Calculated properties

compound; space group; case; theory; remark; result
α-aluminum(III) oxide; R-3c; C–N complex (C_O–N_O), in its lowest form at each charge; HSE06; "the supercell may bias an open shell's anisotropy; not checked against measurements"; "change in defect formation energy at -1.5% volumetric strain under hydrostatic deformation, charge state 0 158 meV; change in defect formation energy at +1.5% volumetric strain under hydrostatic deformation, charge state 0 -160 meV; ΔE_form (-2% biaxial strain, (001) plane, q = 0) 420 meV; ΔE_form (+2% biaxial strain, (001) plane, q = 0) -428 meV; change in defect formation energy at -1% strain under uniaxial stress along [100] for charge state 0, most favorable orientation 44 meV; change in defect formation energy at +1% strain under uniaxial stress along [100] for charge state 0, most favorable orientation -101 meV"
red copper oxide; Pn-3m; Cl–Zn complex (Cl_O–Zn_Cu), in its lowest form at each charge; HSE06; not checked against measurements; "change in defect formation energy at -1.5% volumetric strain under hydrostatic deformation, charge state 0 74 meV; change in defect formation energy at +1.5% volumetric strain under hydrostatic deformation, charge state 0 -90 meV; change in defect formation energy at -2% biaxial strain in the (001) plane, most favorable orientation, charge state 0 33 meV; change in defect formation energy at +2% biaxial strain in the (001) plane, most favorable orientation, charge state 0 -51 meV; change in defect formation energy at -1% strain under uniaxial stress along [110] for charge state 0, most favorable orientation -44 meV; change in defect formation energy at +1% strain under uniaxial stress along [110] for charge state 0, most favorable orientation -59 meV"
m-zirconium(IV) oxide; -; Cl–La complex (Cl_O–La_Zr), in its lowest form at each charge; HSE06; "the supercell may bias an open shell's anisotropy; unreliable, as a carrier is only weakly bound; not checked against measurements"; "shift of the defect formation energy on -1.5% hydrostatic volume change, q = -1, Fermi level pinned at the valence band maximum 330 meV; shift of the defect formation energy on +1.5% hydrostatic volume change, q = -1, Fermi level pinned at the valence band maximum -354 meV; E_form(ε_biax = -2%) − E_form(ε_biax = 0), (001) plane, q = -1, E_F = E_V 1092 meV; E_form(ε_biax = +2%) − E_form(ε_biax = 0), (001) plane, q = -1, E_F = E_V -943 meV; ΔE_f (q = -1, E_F = E_VBM) at -1% strain under uniaxial stress along [100] 110 meV; ΔE_f (q = -1, E_F = E_VBM) at +1% strain under uniaxial stress along [100] -123 meV"
hexagonal lanthanum sesquioxide; P-3m1; Sr–vacancy complex (Sr_La–V_O), in its lowest form at each charge; HSE06; "the supercell may bias an open shell's anisotropy; not checked against measurements"; "change in defect formation energy at -1.5% volumetric strain under hydrostatic deformation, charge state 0 59 meV; change in defect formation energy at +1.5% volumetric strain under hydrostatic deformation, charge state 0 -70 meV; ΔE_form (-2% biaxial strain, (001) plane, q = 0) 174 meV; ΔE_form (+2% biaxial strain, (001) plane, q = 0) -206 meV; change in defect formation energy at -1% strain under uniaxial stress along [100] for charge state 0, most favorable orientation 12 meV; change in defect formation energy at +1% strain under uniaxial stress along [100] for charge state 0, most favorable orientation -26 meV"
baddeleyite-type hafnium(IV) oxide; -; Nb–vacancy complex (Nb_Hf–V_O), in its lowest form at each charge; HSE06; "the supercell may bias an open shell's anisotropy; not checked against measurements"; "change in defect formation energy at -1.5% volumetric strain under hydrostatic deformation, charge state 0 -60 meV; change in defect formation energy at +1.5% volumetric strain under hydrostatic deformation, charge state 0 52 meV; ΔE_form (-2% biaxial strain, (001) plane, q = 0) -142 meV; ΔE_form (+2% biaxial strain, (001) plane, q = 0) 33 meV; strain-induced shift in formation energy for charge state q = 0, uniaxial stress along [100], ε = -1% -13 meV; strain-induced shift in formation energy for charge state q = 0, uniaxial stress along [100], ε = +1% 10 meV"
w-aluminium nitride; -; C–Y complex (C_N–Y_Al), in its lowest form at each charge; HSE06; not checked against measurements; "change in defect formation energy at -1.5% volumetric strain under hydrostatic deformation, charge state 0 310 meV; change in defect formation energy at +1.5% volumetric strain under hydrostatic deformation, charge state 0 -302 meV; ΔE_form (-2% biaxial strain, (001) plane, q = 0) 813 meV; ΔE_form (+2% biaxial strain, (001) plane, q = 0) -836 meV; change in defect formation energy at -1% strain under uniaxial stress along [100] for charge state 0, most favorable orientation 144 meV; change in defect formation energy at +1% strain under uniaxial stress along [100] for charge state 0, most favorable orientation -150 meV"
theta-TaN; P-6m2; Ni on Ta's site; PBEsol; "a doubtful electronic state; not checked against measurements"; "ΔE_f at a hydrostatic volume change ΔV/V_0 = -1.5% -90 meV; ΔE_f at a hydrostatic volume change ΔV/V_0 = +1.5% 78 meV; formation energy shift under -2% in-plane biaxial strain on (001) -86 meV; formation energy shift under +2% in-plane biaxial strain on (001) -17 meV; ΔE_f at -1% strain under uniaxial stress along [100] -7 meV; ΔE_f at +1% strain under uniaxial stress along [100] 5 meV"
bcc Fe; Im-3m; Re on Fe's site; RPBE; this method missed its lab check; "ΔE_f at a hydrostatic volume change ΔV/V_0 = -1.5% 96 meV; ΔE_f at a hydrostatic volume change ΔV/V_0 = +1.5% -89 meV; formation energy shift under -2% in-plane biaxial strain on (110) 177 meV; formation energy shift under +2% in-plane biaxial strain on (110) -96 meV; ΔE_f at -1% strain under uniaxial stress along [100] 20 meV; ΔE_f at +1% strain under uniaxial stress along [100] -17 meV"
diamond-cubic germanium; -; substitutional Re impurity (Re_Ge), in its lowest form at each charge; HSE06; -; "change in defect formation energy at -1.5% volumetric strain under hydrostatic deformation, charge state 0 1 meV; change in defect formation energy at +1.5% volumetric strain under hydrostatic deformation, charge state 0 0 meV; change in defect formation energy at -2% biaxial strain in the (001) plane, most favorable orientation, charge state 0 -38 meV; change in defect formation energy at -1% strain under uniaxial stress along [110] for charge state 0, most favorable orientation -8 meV; change in defect formation energy at +1% strain under uniaxial stress along [110] for charge state 0, most favorable orientation -5 meV"
tetragonal rutile tin(IV) oxide; -; Sb–Zn complex (Sb_Sn–Zn_Sn), in its lowest form at each charge; HSE06; "the supercell may bias an open shell's anisotropy; not checked against measurements"; "change in defect formation energy at -1.5% volumetric strain under hydrostatic deformation, charge state 0 -21 meV; change in defect formation energy at +1.5% volumetric strain under hydrostatic deformation, charge state 0 11 meV; ΔE_form (-2% biaxial strain, (001) plane, q = 0) -13 meV; ΔE_form (+2% biaxial strain, (001) plane, q = 0) -41 meV; change in defect formation energy at -1% strain under uniaxial stress along [100] for charge state 0, most favorable orientation -1 meV; change in defect formation energy at +1% strain under uniaxial stress along [100] for charge state 0, most favorable orientation -2 meV"
disilicon dinitride oxide; Cmc2_1; F–F complex (F_O–F_O), in its lowest form at each charge; HSE06; "the pair may not be bound; not checked against measurements"; "shift of the defect formation energy on -1.5% hydrostatic volume change, q = +2, Fermi level pinned at the valence band maximum -26 meV; shift of the defect formation energy on +1.5% hydrostatic volume change, q = +2, Fermi level pinned at the valence band maximum 0 meV; E_form(ε_biax = -2%) − E_form(ε_biax = 0), (001) plane, q = +2, E_F = E_V -218 meV; E_form(ε_biax = +2%) − E_form(ε_biax = 0), (001) plane, q = +2, E_F = E_V -12 meV; ΔE_f (q = +2, E_F = E_VBM) at -1% strain under uniaxial stress along [100] -101 meV; ΔE_f (q = +2, E_F = E_VBM) at +1% strain under uniaxial stress along [100] 91 meV"
low quartz (silicon(IV) oxide); -; Al–F complex (Al_Si–F_O), in its lowest form at each charge; HSE06; not checked against measurements; "change in defect formation energy at -1.5% volumetric strain under hydrostatic deformation, charge state 0 29 meV; change in defect formation energy at +1.5% volumetric strain under hydrostatic deformation, charge state 0 -30 meV; ΔE_form (-2% biaxial strain, (001) plane, q = 0) 72 meV; ΔE_form (+2% biaxial strain, (001) plane, q = 0) -78 meV; change in defect formation energy at -1% strain under uniaxial stress along [100] for charge state 0, most favorable orientation 3 meV; change in defect formation energy at +1% strain under uniaxial stress along [100] for charge state 0, most favorable orientation -30 meV"